Simulation summary

Task: estimate the transition-state theory on ωB97M(2)//PBE0-D3(BJ) result for the gas-phase reaction SnH3(OiPr) → SnH3(OH) + propene (remark: not checked against measurements).
Answer: log10 of the high-pressure-limit unimolecular rate constant k∞ in s⁻¹ at 200 °C -14.4, log10 of the high-pressure-limit unimolecular rate constant k∞ in s⁻¹ at 300 °C -9.5 and log10 of the high-pressure-limit unimolecular rate constant k∞ in s⁻¹ at 400 °C -6.0